At the RPBE//rev-vdW-DF2 level, the (100) surface of molybdenum silicide Mo5Si3 in No. 140 (outer planes as cut: Mo2Si2/Mo2/Si2/Mo2 at depths of 0.0/0.7/1.6/2.2 Å, axes: 9.7 × 9.7 × 4.9 Å) (remark: not checked against measurements) shows a work function φ of 4.64 eV.